First-principles data

compound & case & functional & remark & result \\
\hline
near-interfacial V_O defect with one N atom added, a-SiO$_{2}$ on a-InGaZnO$_{4}$ & 1.6 Å into the amorphous SiO2 from interface 1 & r²SCAN & one site in one model; a nearby site is lower; a lower state of another sort isn't counted; not checked against measurements & binding energy (positive if bound) relative to a free N atom (charge +1 before and after) 5.17 eV \\
near-interfacial V_O defect with one N atom added, a-Al$_{2}$O$_{3}$ on a-In$_{3}$GaZn$_{2}$O$_{8}$ & 6.7 Å into the amorphous In3GaZn2O8 from interface 2 & HISS & one site in one model; the defect moves or rebonds away from this site; a lower structure may be missing; includes a wider rearrangement of the stack; an unsure charge correction; not checked against measurements & binding energy (positive if bound) relative to a free N atom (Fermi level at the VBM of amorphous In3GaZn2O8) 5.18 eV; binding energy (positive if bound) relative to a free N atom (Fermi level at mid-gap of amorphous In3GaZn2O8) 2.00 eV \\
an O vacancy with added N near the interface of amorphous Al2O3 on amorphous InGaZnO4 & 6.4 Å into the amorphous InGaZnO4 from interface 1 & r²SCAN & one site in one model; the defect moves or rebonds away from this site; a lower structure may be missing; not checked against measurements & binding energy (positive if bound) relative to a free N atom (Fermi level at the CBM of amorphous InGaZnO4) 2.97 eV \\
an O vacancy with added N near the interface of amorphous Al2O3 on amorphous InGaZn4O7 & 0.2 Å into the amorphous InGaZn4O7 from interface 2 & HSE06 & one site in one model; a lower structure may be missing; includes a wider rearrangement of the stack; not checked against measurements & binding energy (positive if bound) relative to a free N atom (Fermi level at the VBM of amorphous InGaZn4O7) 4.98 eV; binding energy (positive if bound) relative to a free N atom (Fermi level at mid-gap of amorphous InGaZn4O7) 3.74 eV \\
near-interfacial V_O defect with one N atom added, a-HfO$_{2}$ on a-InGa$_{3}$Zn$_{2}$O$_{8}$ & 2.0 Å into the amorphous HfO2 from interface 1 & HSE06 & one site in one model; includes a wider rearrangement of the stack; not checked against measurements & binding energy (positive if bound) relative to a free N atom (charge +1 before and after) 4.33 eV \\